Relaxed structures from a DFT study of Fe on Ga's site at the threading edge (a-type) dislocation in GaN (P63mc)

They can include metastable forms and reference structures, such as a clean host or a free molecule. Learned potentials proposed many of the starting structures, and made any amorphous part.

The defect in the dipole's cell (FeGa339N340, net moment 5 μB), relaxed in r2SCAN:
680
Lattice="27.1075 0 -0.0001 1.6682 27.6389 -0.0003 0 0 10.3674" pbc="T T T"
Ga 19.48 0.195 0.001
Ga 22.839 0.233 0
Ga 16.119 0.285 0.001
Ga 26.237 0.38 0
Ga 12.717 0.481 0
Ga 2.539 0.553 0
Ga 5.941 0.693 0
Ga 9.314 0.667 0
Ga 13.753 17.236 -0.001
Ga 10.705 17.379 -0.001
Ga 23.86 19.734 0.004
Ga 18.454 19.752 0.001
Ga 15.443 19.963 0.001
Ga 12.343 20.103 0
Ga 9.195 20.175 -0.001
Ga 21.129 22.332 0.042
Ga 24.716 22.533 0.003
Ga 17.567 22.565 0.006
Ga 14.193 22.764 -0.001
Ga 19.436 25.135 0.006
Ga 22.845 25.111 0.006
Ga 16.01 25.344 0.002
Ga 26.277 25.283 0.003
Ga 2.573 25.457 0
Ga 12.623 25.532 0
Ga 5.944 25.588 -0.001
Ga 9.281 25.618 -0.001
Ga 21.161 19.191 0.154
N 18.025 8.425 1.946
N 21.158 8.379 1.945
N 24.297 8.429 1.944
N 14.929 8.563 1.945
N 27.403 8.572 1.943
N 3.318 8.798 1.934
N 11.913 8.778 1.937
N 6.134 9.196 1.885
N 9.095 9.176 1.889
N 19.625 11.172 1.936
N 22.693 11.171 1.935
N 16.586 11.307 1.938
N 25.739 11.303 1.936
N 1.625 11.536 1.935
N 13.597 11.531 1.938
N 4.56 11.831 1.92
N 10.667 11.819 1.922
N 7.618 11.944 1.916
N 21.158 13.915 1.922
N 18.144 14.032 1.93
N 24.178 14.018 1.924
N 15.176 14.288 1.938
N 27.148 14.281 1.934
N 3.02 14.526 1.932
N 12.201 14.524 1.934
N 6.071 14.661 1.931
N 9.158 14.661 1.932
N 19.675 16.716 1.912
N 22.644 16.693 1.909
N 16.753 17.04 1.938
N 25.567 17.02 1.929
N 1.455 17.245 1.937
N 13.761 17.256 1.94
N 4.513 17.386 1.939
N 7.613 17.435 1.939
N 10.71 17.392 1.94
N 21.165 19.491 1.947
N 18.421 19.777 1.932
N 23.9 19.759 1.932
N 15.424 19.976 1.942
N 26.891 19.951 1.935
N 2.88 20.088 1.943
N 12.335 20.108 1.945
N 6.031 20.167 1.945
N 9.193 20.174 1.946
N 19.481 0.171 1.968
N 22.836 0.204 1.966
N 16.123 0.258 1.968
N 26.234 0.344 1.963
N 12.722 0.449 1.967
N 2.536 0.518 1.964
N 9.316 0.644 1.971
N 5.941 0.67 1.97
N 17.839 2.917 1.962
N 21.153 2.889 1.96
N 24.483 2.947 1.96
N 14.498 3.033 1.964
N 0.75 3.084 1.961
N 11.096 3.234 1.968
N 4.169 3.272 1.967
N 7.635 3.445 1.981
N 19.527 5.624 1.955
N 22.787 5.63 1.954
N 16.263 5.697 1.957
N 26.068 5.715 1.956
N 12.962 5.849 1.962
N 2.287 5.876 1.96
N 5.703 6.15 1.971
N 9.559 6.122 1.973
N 21.131 22.319 1.999
N 17.565 22.54 1.97
N 24.72 22.505 1.966
N 14.188 22.747 1.96
N 28.115 22.698 1.957
N 4.327 22.833 1.955
N 7.613 22.892 1.956
N 10.89 22.864 1.957
N 19.439 25.111 1.976
N 22.843 25.086 1.976
N 26.276 25.248 1.966
N 16.014 25.314 1.968
N 2.572 25.425 1.961
N 12.625 25.508 1.965
N 5.942 25.563 1.962
N 9.281 25.596 1.964
Ga 19.49 2.022 2.591
Ga 16.147 2.108 2.592
Ga 22.827 2.051 2.591
Ga 26.198 2.182 2.592
Ga 12.76 2.296 2.594
Ga 2.495 2.358 2.594
Ga 5.926 2.53 2.597
Ga 9.335 2.506 2.598
Ga 21.157 4.731 2.59
Ga 17.878 4.76 2.59
Ga 24.446 4.787 2.589
Ga 0.662 4.918 2.59
Ga 14.577 4.875 2.59
Ga 4.056 5.11 2.594
Ga 11.203 5.076 2.595
Ga 7.643 5.312 2.634
Ga 16.429 7.536 2.592
Ga 19.577 7.464 2.59
Ga 22.743 7.469 2.59
Ga 25.899 7.552 2.59
Ga 1.901 7.699 2.591
Ga 13.331 7.676 2.592
Ga 4.911 7.911 2.59
Ga 10.319 7.89 2.593
Ga 21.159 10.211 2.589
Ga 18.067 10.26 2.59
Ga 24.254 10.263 2.589
Ga 15.02 10.404 2.59
Ga 27.31 10.411 2.588
Ga 3.196 10.639 2.585
Ga 12.03 10.623 2.587
Ga 6.113 10.985 2.584
Ga 9.114 10.971 2.586
Ga 19.622 12.994 2.586
Ga 22.694 12.992 2.584
Ga 16.589 13.139 2.588
Ga 25.735 13.134 2.585
Ga 1.607 13.38 2.584
Ga 13.614 13.377 2.586
Ga 4.579 13.642 2.587
Ga 10.645 13.633 2.588
Ga 7.614 13.743 2.587
Ga 21.154 15.718 2.577
Ga 24.193 15.833 2.576
Ga 18.128 15.851 2.583
Ga 15.187 16.134 2.587
Ga 27.136 16.124 2.583
Ga 3.021 16.353 2.587
Ga 12.198 16.353 2.589
Ga 6.074 16.48 2.588
Ga 9.151 16.48 2.589
Ga 19.708 18.519 2.574
Ga 22.614 18.496 2.56
Ga 16.854 18.886 2.591
Ga 25.465 18.861 2.583
Ga 1.372 19.08 2.588
Ga 13.84 19.093 2.59
Ga 4.475 19.215 2.588
Ga 10.747 19.221 2.589
Ga 7.613 19.263 2.588
Ga 19.217 21.494 2.578
Ga 23.061 21.462 2.575
Ga 26.49 21.749 2.579
Ga 15.803 21.783 2.582
Ga 2.706 21.911 2.584
Ga 12.503 21.934 2.586
Ga 5.985 21.997 2.587
Ga 9.242 22.005 2.587
Ga 21.137 24.185 2.592
Ga 24.602 24.334 2.589
Ga 17.677 24.375 2.59
Ga 28.021 24.524 2.589
Ga 14.274 24.581 2.589
Ga 4.286 24.666 2.589
Ga 7.617 24.729 2.589
Ga 10.932 24.701 2.59
Ga 22.83 26.947 2.592
Ga 19.456 26.973 2.592
Ga 26.233 27.087 2.591
Ga 16.053 27.159 2.592
Ga 2.535 27.259 2.592
Ga 5.932 27.407 2.592
Ga 9.29 27.445 2.592
Ga 12.651 27.354 2.592
Ga 7.609 8.458 2.716
N 21.158 4.746 4.547
N 17.881 4.775 4.549
N 24.444 4.806 4.547
N 0.656 4.941 4.548
N 16.437 7.531 4.537
N 19.579 7.464 4.538
N 22.741 7.471 4.537
N 25.891 7.55 4.534
N 1.882 7.688 4.529
N 13.349 7.663 4.532
N 4.875 7.885 4.519
N 10.353 7.862 4.523
N 7.607 8.161 4.508
N 18.062 10.247 4.531
N 21.159 10.203 4.53
N 24.259 10.252 4.53
N 15.012 10.384 4.531
N 27.317 10.393 4.529
N 3.205 10.618 4.525
N 12.021 10.601 4.528
N 6.128 10.942 4.502
N 9.098 10.926 4.505
N 19.614 12.977 4.522
N 22.701 12.976 4.521
N 16.572 13.116 4.526
N 25.753 13.111 4.523
N 1.624 13.357 4.527
N 13.598 13.353 4.53
N 4.595 13.619 4.52
N 10.629 13.609 4.522
N 7.614 13.722 4.517
N 21.151 15.691 4.503
N 18.108 15.822 4.515
N 24.215 15.803 4.505
N 15.178 16.111 4.531
N 27.147 16.101 4.525
N 3.032 16.335 4.529
N 12.188 16.334 4.531
N 6.079 16.467 4.528
N 9.147 16.466 4.529
N 22.65 18.437 4.469
N 19.68 18.46 4.487
N 25.459 18.837 4.522
N 16.866 18.864 4.533
N 1.368 19.066 4.536
N 13.846 19.078 4.538
N 4.474 19.209 4.537
N 10.749 19.214 4.538
N 7.614 19.259 4.537
N 2.702 21.923 4.548
N 12.508 21.943 4.55
N 5.984 22.008 4.547
N 9.244 22.015 4.547
N 19.49 2.043 4.556
N 16.146 2.132 4.556
N 22.828 2.076 4.554
N 26.199 2.214 4.553
N 12.757 2.326 4.559
N 2.496 2.391 4.557
N 9.332 2.529 4.568
N 5.928 2.554 4.567
N 14.583 4.893 4.551
N 4.051 5.136 4.558
N 11.207 5.1 4.56
N 7.639 5.324 4.592
N 19.212 21.519 4.566
N 23.062 21.493 4.56
N 15.81 21.791 4.555
N 26.482 21.761 4.553
N 21.136 24.193 4.575
N 17.675 24.405 4.561
N 24.602 24.368 4.559
N 14.273 24.606 4.556
N 28.021 24.555 4.553
N 4.288 24.691 4.552
N 7.618 24.75 4.552
N 10.932 24.721 4.554
N 19.455 26.995 4.563
N 22.83 26.969 4.562
N 26.235 27.121 4.556
N 16.049 27.19 4.559
N 2.537 27.294 4.555
N 5.935 27.435 4.558
N 12.647 27.382 4.56
N 9.29 27.468 4.559
Ga 19.48 0.195 5.184
Ga 22.839 0.232 5.184
Ga 16.119 0.285 5.184
Ga 26.237 0.379 5.184
Ga 12.718 0.481 5.184
Ga 2.539 0.552 5.183
Ga 5.941 0.693 5.183
Ga 9.314 0.667 5.184
Ga 17.839 2.938 5.181
Ga 21.154 2.909 5.181
Ga 24.485 2.973 5.18
Ga 0.75 3.115 5.18
Ga 14.497 3.059 5.181
Ga 4.169 3.306 5.18
Ga 11.094 3.265 5.181
Ga 7.634 3.456 5.182
Ga 19.529 5.633 5.179
Ga 22.787 5.641 5.178
Ga 16.268 5.705 5.177
Ga 26.064 5.727 5.176
Ga 2.28 5.889 5.171
Ga 12.968 5.857 5.173
Ga 9.556 6.145 5.169
Ga 5.705 6.179 5.168
Ga 18.025 8.417 5.18
Ga 21.159 8.375 5.18
Ga 24.297 8.423 5.179
Ga 14.933 8.547 5.181
Ga 27.4 8.559 5.179
Ga 3.309 8.777 5.177
Ga 11.92 8.755 5.18
Ga 6.164 9.14 5.156
Ga 9.062 9.118 5.159
Ga 19.621 11.158 5.18
Ga 22.698 11.157 5.179
Ga 16.575 11.287 5.181
Ga 25.75 11.285 5.179
Ga 1.636 11.514 5.176
Ga 13.586 11.507 5.178
Ga 4.58 11.803 5.173
Ga 10.646 11.789 5.174
Ga 7.617 11.919 5.172
Ga 21.158 13.893 5.178
Ga 18.128 14.007 5.18
Ga 24.193 13.995 5.178
Ga 15.16 14.264 5.178
Ga 27.165 14.258 5.175
Ga 3.037 14.504 5.178
Ga 12.184 14.501 5.18
Ga 6.078 14.646 5.178
Ga 9.15 14.645 5.179
Ga 22.659 16.646 5.167
Ga 19.662 16.666 5.18
Ga 16.745 17.018 5.179
Ga 25.575 16.997 5.173
Ga 1.462 17.227 5.18
Ga 13.754 17.236 5.183
Ga 4.517 17.375 5.181
Ga 7.613 17.427 5.181
Ga 10.705 17.379 5.183
Ga 18.462 19.749 5.191
Ga 23.867 19.732 5.166
Ga 26.869 19.939 5.185
Ga 15.445 19.964 5.186
Ga 2.872 20.086 5.183
Ga 12.344 20.104 5.184
Ga 6.029 20.169 5.182
Ga 9.196 20.175 5.183
Ga 21.125 22.324 5.225
Ga 24.714 22.53 5.189
Ga 17.568 22.564 5.186
Ga 28.108 22.719 5.182
Ga 14.193 22.764 5.183
Ga 4.325 22.851 5.181
Ga 7.614 22.908 5.182
Ga 10.893 22.879 5.182
Ga 19.436 25.134 5.189
Ga 22.844 25.109 5.189
Ga 16.011 25.344 5.186
Ga 26.276 25.281 5.186
Ga 2.573 25.457 5.184
Ga 12.623 25.532 5.184
Ga 5.944 25.588 5.183
Ga 9.281 25.617 5.183
Ga 21.178 19.191 5.281
N 26.234 0.345 7.147
N 2.536 0.518 7.148
N 17.839 2.917 7.145
N 21.153 2.889 7.144
N 24.483 2.947 7.144
N 14.498 3.033 7.147
N 0.75 3.084 7.145
N 19.527 5.624 7.139
N 22.787 5.63 7.138
N 16.263 5.696 7.141
N 26.068 5.715 7.139
N 12.962 5.849 7.146
N 2.287 5.876 7.144
N 18.024 8.425 7.129
N 21.158 8.379 7.128
N 24.297 8.428 7.128
N 14.929 8.563 7.129
N 27.404 8.572 7.126
N 3.318 8.798 7.118
N 11.913 8.778 7.121
N 6.134 9.196 7.069
N 9.095 9.176 7.072
N 19.624 11.171 7.12
N 22.693 11.169 7.118
N 16.586 11.307 7.122
N 25.74 11.302 7.12
N 1.625 11.536 7.119
N 13.597 11.531 7.122
N 4.56 11.831 7.104
N 10.667 11.819 7.106
N 7.618 11.944 7.1
N 21.155 13.909 7.107
N 18.144 14.034 7.114
N 24.178 14.016 7.11
N 15.176 14.289 7.122
N 27.149 14.28 7.118
N 3.02 14.526 7.116
N 12.202 14.525 7.118
N 6.071 14.662 7.115
N 9.158 14.661 7.115
N 19.679 16.717 7.099
N 22.636 16.679 7.074
N 16.756 17.04 7.121
N 25.565 17.016 7.113
N 1.453 17.244 7.121
N 13.762 17.256 7.124
N 4.512 17.386 7.122
N 7.613 17.435 7.123
N 10.711 17.392 7.124
N 21.197 19.489 7.077
N 18.448 19.769 7.123
N 23.897 19.783 7.086
N 26.877 19.944 7.124
N 15.435 19.974 7.126
N 2.875 20.087 7.127
N 12.339 20.107 7.13
N 6.029 20.166 7.129
N 9.194 20.174 7.13
N 14.189 22.746 7.143
N 28.113 22.695 7.14
N 4.326 22.832 7.139
N 7.613 22.892 7.14
N 10.89 22.864 7.141
N 26.276 25.25 7.149
N 2.572 25.424 7.145
N 12.625 25.507 7.148
N 5.942 25.562 7.146
N 9.281 25.596 7.147
N 19.48 0.171 7.151
N 22.836 0.203 7.15
N 16.123 0.257 7.152
N 12.722 0.449 7.151
N 9.316 0.644 7.155
N 5.941 0.67 7.154
N 11.096 3.234 7.152
N 4.169 3.272 7.151
N 7.634 3.445 7.165
N 5.703 6.15 7.155
N 9.559 6.122 7.157
N 21.131 22.312 7.186
N 17.565 22.538 7.152
N 24.72 22.511 7.152
N 19.44 25.109 7.16
N 22.842 25.086 7.16
N 16.014 25.313 7.151
Ga 19.489 2.022 7.775
Ga 16.147 2.108 7.775
Ga 22.827 2.051 7.775
Ga 26.198 2.182 7.775
Ga 12.76 2.296 7.778
Ga 2.495 2.358 7.778
Ga 5.926 2.53 7.781
Ga 9.335 2.505 7.781
Ga 21.157 4.731 7.773
Ga 17.878 4.76 7.774
Ga 24.446 4.787 7.773
Ga 0.662 4.918 7.773
Ga 14.577 4.875 7.774
Ga 4.056 5.11 7.778
Ga 11.203 5.076 7.779
Ga 7.643 5.312 7.817
Ga 16.429 7.535 7.775
Ga 19.577 7.463 7.774
Ga 22.743 7.469 7.773
Ga 25.899 7.552 7.774
Ga 1.901 7.699 7.774
Ga 13.331 7.676 7.776
Ga 4.911 7.911 7.774
Ga 10.319 7.89 7.776
Ga 21.159 10.211 7.772
Ga 18.067 10.259 7.774
Ga 24.254 10.262 7.772
Ga 15.02 10.404 7.774
Ga 27.31 10.411 7.772
Ga 3.196 10.639 7.769
Ga 12.03 10.623 7.77
Ga 6.113 10.985 7.768
Ga 9.114 10.971 7.769
Ga 19.62 12.991 7.77
Ga 22.694 12.991 7.767
Ga 16.589 13.14 7.771
Ga 25.735 13.134 7.769
Ga 1.607 13.38 7.768
Ga 13.614 13.377 7.77
Ga 4.579 13.642 7.771
Ga 10.645 13.634 7.772
Ga 7.614 13.743 7.771
Ga 21.158 15.714 7.76
Ga 24.184 15.838 7.759
Ga 18.13 15.853 7.767
Ga 15.189 16.135 7.771
Ga 27.134 16.123 7.767
Ga 3.02 16.353 7.771
Ga 12.199 16.354 7.773
Ga 6.074 16.481 7.772
Ga 9.152 16.48 7.773
Ga 19.748 18.518 7.761
Fe 22.622 18.503 7.756
Ga 16.867 18.884 7.773
Ga 25.441 18.854 7.768
Ga 1.364 19.078 7.771
Ga 13.846 19.093 7.773
Ga 4.472 19.215 7.771
Ga 10.749 19.221 7.773
Ga 7.613 19.263 7.772
Ga 19.211 21.5 7.765
Ga 23.063 21.468 7.761
Ga 26.487 21.748 7.763
Ga 15.803 21.782 7.767
Ga 2.705 21.91 7.768
Ga 12.503 21.934 7.77
Ga 5.984 21.997 7.77
Ga 9.242 22.005 7.771
Ga 21.138 24.183 7.775
Ga 24.603 24.338 7.774
Ga 17.677 24.374 7.773
Ga 28.021 24.523 7.772
Ga 14.274 24.58 7.773
Ga 4.286 24.665 7.772
Ga 7.617 24.729 7.773
Ga 10.932 24.701 7.773
Ga 22.829 26.947 7.775
Ga 19.457 26.972 7.775
Ga 26.234 27.088 7.775
Ga 16.053 27.158 7.776
Ga 2.535 27.259 7.775
Ga 5.932 27.406 7.775
Ga 9.29 27.444 7.776
Ga 12.651 27.354 7.776
Ga 7.609 8.458 7.899
N 19.49 2.043 9.739
N 16.146 2.132 9.74
N 22.829 2.076 9.738
N 26.199 2.214 9.737
N 12.757 2.326 9.743
N 2.496 2.391 9.741
N 21.158 4.746 9.731
N 17.881 4.775 9.732
N 24.444 4.806 9.73
N 0.656 4.941 9.732
N 14.583 4.893 9.735
N 4.051 5.136 9.742
N 11.207 5.1 9.744
N 16.437 7.531 9.72
N 19.579 7.464 9.721
N 22.741 7.472 9.72
N 25.891 7.55 9.718
N 1.881 7.689 9.713
N 13.349 7.663 9.716
N 4.875 7.885 9.703
N 10.353 7.862 9.706
N 7.607 8.161 9.692
N 18.062 10.248 9.715
N 21.159 10.203 9.714
N 24.259 10.252 9.713
N 15.012 10.384 9.715
N 27.317 10.393 9.713
N 3.205 10.619 9.709
N 12.021 10.601 9.712
N 6.128 10.943 9.686
N 9.098 10.926 9.688
N 19.613 12.978 9.707
N 22.7 12.976 9.704
N 16.572 13.117 9.71
N 25.752 13.113 9.707
N 1.623 13.357 9.71
N 13.598 13.353 9.713
N 4.594 13.619 9.704
N 10.629 13.609 9.705
N 7.614 13.722 9.7
N 21.155 15.695 9.689
N 18.108 15.824 9.699
N 24.208 15.81 9.691
N 15.177 16.111 9.714
N 27.144 16.103 9.71
N 3.031 16.335 9.712
N 12.188 16.334 9.714
N 6.078 16.467 9.712
N 9.147 16.466 9.712
N 19.687 18.471 9.671
N 22.629 18.455 9.689
N 25.449 18.843 9.708
N 16.863 18.862 9.714
N 1.366 19.066 9.718
N 13.845 19.078 9.721
N 4.474 19.209 9.72
N 10.748 19.214 9.722
N 7.613 19.259 9.721
N 23.069 21.495 9.748
N 15.81 21.791 9.739
N 26.483 21.763 9.735
N 2.702 21.923 9.732
N 12.508 21.943 9.734
N 5.984 22.008 9.73
N 9.244 22.015 9.731
N 17.675 24.406 9.744
N 24.603 24.371 9.744
N 14.273 24.606 9.74
N 28.021 24.555 9.737
N 4.288 24.691 9.736
N 7.618 24.75 9.736
N 10.932 24.721 9.737
N 19.455 26.996 9.746
N 22.83 26.97 9.746
N 26.235 27.122 9.74
N 16.049 27.19 9.743
N 2.538 27.295 9.739
N 5.935 27.435 9.741
N 12.647 27.382 9.743
N 9.29 27.468 9.743
N 9.332 2.529 9.752
N 5.928 2.554 9.751
N 7.639 5.324 9.776
N 19.212 21.521 9.751
N 21.137 24.196 9.756
Ga 6.164 9.14 10.34
Ga 9.062 9.118 10.342
Ga 17.839 2.938 10.365
Ga 21.154 2.91 10.365
Ga 24.485 2.973 10.364
Ga 0.75 3.115 10.364
Ga 14.497 3.059 10.365
Ga 4.169 3.306 10.364
Ga 11.094 3.266 10.364
Ga 7.634 3.456 10.366
Ga 19.529 5.633 10.362
Ga 22.787 5.642 10.362
Ga 16.268 5.705 10.361
Ga 26.064 5.728 10.359
Ga 2.28 5.889 10.355
Ga 12.968 5.858 10.357
Ga 9.556 6.145 10.353
Ga 5.705 6.179 10.352
Ga 18.025 8.418 10.364
Ga 21.159 8.375 10.363
Ga 24.297 8.423 10.363
Ga 14.933 8.548 10.365
Ga 27.4 8.559 10.363
Ga 3.309 8.777 10.361
Ga 11.92 8.755 10.363
Ga 19.621 11.159 10.364
Ga 22.698 11.158 10.363
Ga 16.575 11.287 10.364
Ga 25.75 11.286 10.362
Ga 1.635 11.515 10.36
Ga 13.586 11.507 10.362
Ga 4.58 11.803 10.356
Ga 10.646 11.789 10.358
Ga 7.617 11.919 10.355
Ga 21.158 13.895 10.36
Ga 18.129 14.008 10.363
Ga 24.191 13.998 10.358
Ga 15.159 14.264 10.362
Ga 27.164 14.259 10.359
Ga 3.036 14.504 10.361
Ga 12.184 14.501 10.363
Ga 6.077 14.646 10.362
Ga 9.15 14.645 10.362
Ga 19.662 16.671 10.36
Ga 22.656 16.658 10.358
Ga 16.744 17.017 10.364
Ga 25.572 17.001 10.357
Ga 1.461 17.227 10.364
Ga 4.517 17.375 10.365
Ga 7.613 17.427 10.365
Ga 26.868 19.94 10.364
Ga 2.871 20.086 10.366
Ga 6.028 20.169 10.366
Ga 28.109 22.72 10.365
Ga 4.325 22.851 10.365
Ga 7.614 22.908 10.366
Ga 10.893 22.879 10.366
